Simulation summary

We ran PET-OMAD-S (machine-learned potential) on Sc2HfIr3 (P4/mmm) and found that its elastic tensor component C44 is 87.83 GPa, its νH is 0.348, its longitudinal sound velocity vl (polycrystalline) is 4.196 km s⁻¹, its speed of sound (shear waves, polycrystal) is 2.027 km s⁻¹ and its Debye temperature (elastic) is 265.9 K.